First-principles data

aurous sulfate (Au₂SO₄), 2D sheet by BLYP => ionisation energy 5.8 eV
HfSi₆C₄Ge₃ (space group R3m, #160) by PBE => mean atomic volume 15 Å^3/atom
Cs2AgBiCl6 double perovskite (space group Fm-3m), -3.6% biaxial strain in the (111) plane, other dimensions held by PBE => calculated lowest direct band-gap energy E_dir 2.768 eV
ordered RuGe₀.₂₅Si₀.₇₅ (space group R3, #146) by PET-OMat-S (machine-learned potential) => formation energy from the elements -0.5 eV per atom